AlAu$_{3}$SbP [P2$_{1}$/m] by DFT-PBEsol => density 11.34 g/cm³, mean distance to the nearest neighbour 2.582 Å, lattice constant a 7.843 Å, lattice constant b 3.699 Å, lattice constant c 8.099 Å, β of the conventional cell 106.2 °
Ca$_{5}$SrSe$_{6}$ [C2/m] by PET-OMat-S (machine-learned potential) => formation energy -2.02 eV per atom
AlMgB$_{4}$ [P6/mmm] by DFT (LDA) => density of states within about 0.2 eV of the Fermi level 0.113 states/eV per atom
Li$_{4}$Y$_{4}$Se$_{3}$STe$_{4}$ [Pm] by SG4 => hole mass (harmonic mean over directions) 0.512 m_e